| compound | space group | case | theory | computed widest gap near the Fermi level [eV] | computed gap between filled and empty levels [eV] |
|---|---|---|---|---|---|
| Sn<sub>3</sub>PtS<sub>8</sub> | R-3m | neutral S-on-Sn antisite defect (S<sub>Sn</sub>), 24-atom supercell | DFT-LDA | 0.573 | 0.573 |